Q: What does rev-vdW-DF2//r²SCAN+rVV10 give for the reaction RuO4 → RuO4(H)* (in which the surface's Si-H bond parts, with what it took from the surface in brackets) on β-Si3N4(0001) with 6.0 Si-H and 6.0 NH per nm² (1.50 nm² cell) (remark: not checked against measurements)?
A: The energy of the adsorbed products relative to the separated reactants is -2.79 eV.

Task: estimate the rev-vdW-DF2//r²SCAN+rVV10 result for the reaction [C2H3O2]* + Ru(dmbd)(CO)3 → [C2H3O2]Ru(dmbd)(CO)2* + CO (Ru(dmbd)(CO)3 = tricarbonyl(2,3-dimethylbutadiene)ruthenium) at a full inhibitor layer of acetic acid (bound by AcOH + OH* → C2H3O2* + H2O; 3.4 per nm²), less one molecule per cell, on a-SiO2 (4.1 OH/nm²) (1.45 nm² cell) (remark: not checked against measurements; one patch of a glass that a learned potential made; the slab has a lower form).
Answer: energy of the adsorbed products relative to the separated reactants 0.71 eV and reaction energy including product desorption, relative to the separated reactants 0.88 eV

Q: What does r²SCAN on HSE06 geometries give for the carbon–hydrogen complex (C_O–H_i) in alpha-Al2O3 (charge 0, spin 1/2, about C1 symmetry, nucleus: O with 4 Al at 1.86 to 1.99 Å, 2.72 Å from the atom with the most spin)?
A: The ¹⁷O NQCC is 2.36 MHz and the spin density integrated over the atom's Voronoi cell is 0.037 electrons.

Q: What does PBEsol (partly with r²SCAN force constants) + T-matrix and Boltzmann transport give for Fe on Al's site in wurtzite AlN (space group P63mc) (charge +1, 4 unpaired electrons, no free-carrier scattering, 1e20 defects/cm³) (remark: the same calculation in r2SCAN missed its lab check on dopants that give free carriers; leaves out scattering by the defect's spin or reorientation; the force constants are rough; sensitive to a small gap between the defect's levels)?
A: The average phonon-defect scattering rate at 2 THz due to the mass difference only is 0.17 ns⁻¹, the average phonon-defect scattering rate at 3 THz due to the mass difference only is 1.1 ns⁻¹, the average phonon-defect scattering rate at 4 THz due to the mass difference only is 4.7 ns⁻¹, the average phonon-defect scattering rate at 6 THz due to the mass difference only is 69 ns⁻¹, the average phonon-defect scattering rate at 8 THz due to the mass difference only is 47 ns⁻¹ and the average phonon-defect scattering rate at 12 THz due to the mass difference only is 37 ns⁻¹.

Task: estimate the a collision-limit estimate on ωB97M(2)//PBE0-D3(BJ) result for the gas-phase reaction AsBr3 → AsBr2 + Br (remark: not checked against measurements).
Answer: upper-bound log10 k(p→∞) at 200 °C, with k in s⁻¹ -10.1, upper-bound log10 k(p→∞) at 300 °C, with k in s⁻¹ -5.4 and upper-bound log10 k(p→∞) at 400 °C, with k in s⁻¹ -2.1

Q: What does harmonic transition-state theory on optB88-vdW//rev-vdW-DF2 give for the reaction IrH(PF3)2* → IrH(PF3)* + PF3* on Si-terminated IrSi(011) (axes b < a < c) (remark: the same calculation in rev-vdW-DF2 missed its lab check on barriers)?
A: The log10(kf/s⁻¹) at 200 °C is 1.6, the log10(kf/s⁻¹) at 300 °C is 3.8, the log10(kf/s⁻¹) at 400 °C is 5.3 and the log10 of the backward rate constant in site⁻¹ s⁻¹ at 300 °C and unit coverages is 3.8.

Q: What does ωB97M-V/SMD//B3LYP-D4 with no outer waters give for aqueous-phase [TeO(OH)5]− (octahedral, singlet)?
A: The HOMO energy level (E_HOMO) is -10.301 eV, the LUMO level (possibly a diffuse orbital) is -0.011 eV, the solvation energy from a continuum solvent model is -340.0 kJ/mol and the μ (center-of-mass origin) is 10.99 D.

Q: What does HSE06 on r²SCAN+rVV10 geometries give for vacancy-compensated Pb-doped HfO2 (monoclinic, P21/c) with 9.38% Pb on cation sites and 4.69% vacancies on O sites (stress-free, one quasi-random Hf29Pb3O61 cell) (remark: not checked against measurements)?
A: The shift of the highest occupied level from its position in the polar Pca2_1 phase, using anion alignment is 0.10 eV and the lowest unoccupied level relative to that of the polar Pca21 phase, aligned at the anions is -0.06 eV.

Task: estimate the LAK on r²SCAN geometries result for β-Ga2O3 (C2/m) with substitutional Cl_O at a concentration of 1.6×10²¹ cm⁻³ (2.78% of O sites) (periodic array of neutral dopants, site beside 3 Ga (1 of them tetrahedral), at the undoped r2SCAN lattice, site symmetry m, no spin-orbit coupling) (remark: not checked against measurements).
Answer: penetration of the Fermi level into the conduction band of the impurity-free host with as many electrons in a uniform positive background 1.343 eV

Q: What does r²SCAN+rVV10 give for a Cl atom (in CH3Cl2Si; bonded to Si, and to Cu of the surface) of reacted SiMeCl3 (split into CH3Cl2Si (on Cu) and Cl (on Cu)) on bare Cu(111) (coverage 1.14 per nm²) (remark: other products may be lower)?
A: The bond distance R(Cl–Si) is 2.16 angstrom, the adsorbate–surface Cl–Cu bond length is 2.54 angstrom and the vertical offset Δz from the highest non-H atom of the pre-adsorption surface is 2.6 angstrom.

Q: What does HSE06 give for interstitial tungsten (W_i) in monoclinic HfO2 (space group P21/c) (charge +3, spin 1/2, about C1 symmetry, nucleus: O with 1 W at 2.03 Å and 3 Hf at 2.14 to 2.22 Å, 2.03 Å from the atom with the most spin)?
A: The a_iso(¹⁷O) is -0.03 MHz, the oxygen-17 anisotropic hyperfine constant b, defined by A∥ = a + 2b is -4.55 MHz, the ¹⁷O NQCC is -2.55 MHz, the EFG asymmetry (Vxx − Vyy)/Vzz is 0.71, the spin density integrated over the atom's Voronoi cell is 0.036 electrons and the PAW-sphere p spin population of the atom is 0.009 electrons.

Q: What does r²SCAN-D4//ωB97X-D3(BJ) give for the gas-phase oxidative addition RhCl(CO) + CH3OH → RhH(CH3O)Cl(CO) (remark: the same calculation in ωB97M-V missed its lab check on activation energies)?
A: The enthalpy of activation at 298 K (triplet pathway, from separated reactants) is 81.1 kJ/mol.

Q: What does transition-state theory on optB88-vdW//r²SCAN+rVV10 give for the reaction MoCl5 → MoCl4* + Cl* at a full inhibitor layer of p-toluidine (bound by toluidine → C7H8N* + ½ H2; 2.0 per nm²), less one molecule per cell, on bare W(110) (1.48 nm² cell, gas at 10 Pa) (remark: not checked against measurements; from a constrained structure, not a true saddle; other bonds change too; with estimated vibrations)?
A: The log kb (base 10, backward reaction, s⁻¹) at 400 °C is 10.6.

Task: estimate the r2SCAN result for an In atom (neighbours O at 2.11, 2.13, 2.15, 2.22 and 2.27 Å; H at 1.82 Å; nearest metal Zn at 3.17 Å; 1.82 Å from the defect) at interstitial H (charge -1; as H on metal; nearest metals In at 1.8 Å, In at 2.1 Å, Zn at 2.2 Å, Zn at 2.8 Å and Ga at 3.0 Å) in amorphous 4:1:1 indium-gallium-zinc oxide (remark: not checked against measurements; a learned potential made the glass; the structure isn't a minimum in HSE06; usually not the lowest form at this charge; without the cell's charged background, about 0.2 eV higher per unit of positive charge; with the core hole its sign may differ).
Answer: initial-state indium 1s core-electron binding energy minus its mean value in the film without defects -0.27 eV and In 1s binding energy shift without final-state effects, relative to the same atom in the absence of the defect -0.19 eV

Q: What does HSE06 on r²SCAN geometries give for an O atom (bonded to 2 In, 1 Ga and 1 Zn at 1.97 to 2.21 Å) in amorphous 10:1:1 indium-gallium-zinc oxide (defect-free, quenched sample 2) (remark: such values missed their lab check; a learned potential made the glass)?
A: The ¹⁷O quadrupole coupling constant (C_Q) is -3.24 MHz.

Q: What does r²SCAN+rVV10 give for AlMe2Cl adsorbed on bare Ta(110) (coverage 0.81 per nm², reacted: split into AlC2H5 (on Ta), H (on Ta) and Cl (on Ta), 1 Al-Cl and 1 C-H bonds opened) (remark: this method missed its lab check; counts from the monomer, though the vapour can be largely dimers; other products may be lower)?
A: The reaction energy for chemisorption from the gas, with reaction at the surface (negative = exothermic) is -4.14 eV.

Q: What does optB88-vdW//rev-vdW-DF2 give for the reaction Al(CH3)F2* → Al(CH3)F* + F* on Mo(321) (remark: the same calculation in rev-vdW-DF2 missed its lab check)?
A: The activation barrier relative to the adsorbed reactant is 0.32 eV and the Ea,app (from the gas-phase reactant) is -2.09 eV.

Task: estimate the LDA on r²SCAN+rVV10 geometries result for an unsupported (100) nanosheet comprising 6 cationic layers of m-ZrO2 (P21/c) (with 4 H2O taken up on each face per 28 Å² cell) (remark: not checked against measurements; some molecules are loosely bound and turn easily; sensitive to the arrangement of H).
Answer: size of the vacuum-level shift from one face to the other 0.09 eV

Q: What does optB88-vdW//rev-vdW-DF2 give for the reaction IrO(MeCp)* → IrO* + (MeCp)* on Ir(111) (remark: the same calculation in rev-vdW-DF2 missed its lab check; the path may rise further; only an estimate, as no saddle converged)?
A: The activation barrier relative to the adsorbed reactant is 0.94 eV.

Q: What does rev-vdW-DF2 give for RhCl3 adsorbed on the Rh (211) facet (remark: this method missed its lab check on binding energies; some starts fell apart, so it may be short-lived)?
A: The ΔG_ads (harmonic approximation, 200 °C, 10 Pa) is -4.78 eV, the ΔG_ads (harmonic approximation, 300 °C, 10 Pa) is -4.49 eV and the ΔG_ads (harmonic approximation, 400 °C, 10 Pa) is -4.21 eV.

Q: What does r2SCAN give for an O atom (bonded to 3 In and 1 Zn; 3.52 Å from the defect) at an O vacancy holding two H (charge +2; as one H on metal and a hydroxyl; the missing O was bonded to 4 In; nearest metals In at 2.0 Å, In at 2.1 Å, In at 2.4 Å, In at 2.6 Å and In at 3.5 Å) in amorphous In-Zn mixed oxide with a molar In-to-Zn ratio of 1:1 (remark: such values missed their lab check; a learned potential made the glass)?
A: The ¹⁷O quadrupole coupling constant (C_Q) is 2.70 MHz and the electric-field-gradient (EFG) asymmetry η is 0.49.

Q: What does r²SCAN+rVV10 give for ZrO2 in the tetragonal P42/nmc structure with Sc replacing 6.25% of the cations, charge-balanced by vacancies on 1.56% of the O sites (clamped to the polar phase's (111) plane at 0% biaxial strain, in its own lowest orientation, one quasi-random Zr30Sc2O63 cell) (remark: this method missed its lab check)?
A: The mean static relative permittivity at constant strain is 44.4, the out-of-plane static permittivity at fixed strain, fourfold axis about 55° from the film normal is 43.6, the lowest principal static dielectric constant at constant strain is 19.4, the second-largest principal static permittivity at constant strain is 56.0 and the highest principal static k value at fixed strain is 57.8.

Q: What does r2SCAN give for a Zn atom (with a share of the trapped electrons; neighbours O at 2.00, 2.07 and 2.14 Å; nearest metal Ga at 2.55 Å; 1.75 Å from the defect) at an O vacancy (charge 0; the missing O was bonded to 1 Ga and 2 Zn; nearest metals Ga at 1.6 Å, Zn at 1.7 Å, Zn at 2.1 Å, Zn at 2.9 Å and Ga at 3.0 Å) in low-density non-crystalline InGaZnO4 (mass density 5.24 g/cm³) (remark: not checked against measurements; a learned potential made the glass; includes a lasting rearrangement of the glass; with the core hole its sign may differ)?
A: The initial-state zinc 1s core-electron binding energy minus its mean value in the film without defects is 0.67 eV and the Zn 1s binding energy shift without final-state effects, relative to the same atom in the absence of the defect is 0.57 eV.

Task: estimate the rev-vdW-DF2//r²SCAN+rVV10 result for CH4 adsorbed on a free sheet of graphene (coverage 0.77 per nm², intact).
Answer: adsorption energy, negative when adsorption is favourable -0.13 eV

Q: What does r²SCAN with semicore states give for a Zn atom (bonded to 4 O at 1.90 to 2.10 Å) in amorphous In-Zn mixed oxide with a molar In-to-Zn ratio of 1:2 (defect-free, quenched sample 2) (remark: such values missed their lab check; a learned potential made the glass)?
A: The ⁶⁷Zn quadrupole coupling constant (C_Q) is -18.1 MHz.

Task: estimate the PBEsol result for rock-salt ZnO with 2.08% Ti substitution and 2.08% compensating cation vacancies (both per cation site) (stress-free, one quasi-random Zn46TiO48 cell) (remark: not checked against measurements).
Answer: lattice constant a 4.264 angstrom

Q: What does harmonic transition-state theory on rev-vdW-DF2 give for the reaction between the adsorbates Ti(N(CH3)2)2Cl2 and AlCl2 that leaves Ti(N(CH3)2)2Cl and AlCl3 bound to the aluminum-terminated (110) face of Al3Ti (remark: this method missed its lab check on barriers)?
A: The log10 of the forward rate coefficient in s⁻¹ per surface site at 200 °C, for unit coverages of the reactants is 7.6, the log10 of the forward rate coefficient in s⁻¹ per surface site at 300 °C, for unit coverages of the reactants is 8.5, the log10 of the forward rate coefficient in s⁻¹ per surface site at 400 °C, for unit coverages of the reactants is 9.1 and the log10 of the backward rate constant in site⁻¹ s⁻¹ at 300 °C and unit coverages is 6.7.

Task: estimate the scalar-relativistic Hartree-Fock result for a single gas-phase pair of neutral Co and Ag atoms (lowest electronic state found, relative to the separate atoms) (remark: not checked against measurements).
Answer: interaction energy at a separation of 0.7 Å 579.9 eV, interaction energy at a separation of 0.8 Å 342.5 eV, interaction energy at a separation of 0.9 Å 213.9 eV, interaction energy at a separation of 1 Å 138.1 eV, interaction energy at a separation of 1.1 Å 90.52 eV and interaction energy at a separation of 1.2 Å 60.78 eV

Task: estimate the transition-state theory on optB88-vdW//r²SCAN+rVV10 result for MoCl5 adsorbed on a full inhibitor layer of butylphosphonic acid (bound by BuPO3H2 + OH* → PC4H10O3* + H2O; 1.4 per nm²), less one molecule per cell, on amorphous WO3 with 4.1 OH/nm² (model of the native oxide on W) (1.46 nm² cell) (remark: not checked against measurements; one patch of a glass that a learned potential made; with estimated vibrations).
Answer: Ea(molecular desorption, 400 °C) in the Arrhenius rate law 1.01 eV, log10 of the first-order rate constant for molecular desorption in s⁻¹ at 250 °C 8.2, log10 of the first-order rate constant for molecular desorption in s⁻¹ at 400 °C 10.4 and log10 of the first-order rate constant for molecular desorption in s⁻¹ at 550 °C 11.7

Task: estimate the optB88-vdW//rev-vdW-DF2 result for CH3CCH adsorbed on N-terminated ε-TaN(10-11) (remark: the same calculation in rev-vdW-DF2 missed its lab check).
Answer: surface binding energy of the adsorbate, Eb (negative if bound) -3.49 eV and formation energy ΔEf with respect to gaseous CH4 and H2 1.28 eV

Q: What does r2SCAN give for an O atom (bonded to 2 In and 1 Ga; to 2 In, 1 Ga and 1 Zn without the defect; 2.94 Å from the defect) at an O vacancy (charge 0; the missing O was bonded to 3 In; nearest metals In at 1.7 Å, In at 1.8 Å, In at 2.2 Å, In at 3.2 Å and Ga at 3.6 Å) in amorphous In-Ga-Zn oxide (In:Ga:Zn = 3:1:1) (remark: such values missed their lab check; a learned potential made the glass; the sign means little, as η is near 1)?
A: The ¹⁷O quadrupole coupling constant (C_Q) is 3.63 MHz and the electric-field-gradient (EFG) asymmetry η is 0.93.

Q: What does r²SCAN-D4//ωB97X-D3(BJ) give for the gas-phase dissociative electron attachment e⁻ + Ir(acac)(C4H6) → Ir(C4H6) + acac⁻ (acac: acetylacetonato, ligand: butadiene) (remark: not checked against measurements)?
A: The Eth (thermochemical, 0 K) is 2.45 eV.